DFT results

Crystal	Symmetry	Functional	Volume [Å³/atom]
Ru3W	P-6m2	DFT-r2SCAN	14
MgPb2CaO6	R-3	DFT-r2SCAN	13
Pd15LaCa4	P4/mmm	DFT-r2SCAN	17
Hf9RbN10	P-3m1	DFT-r2SCAN	12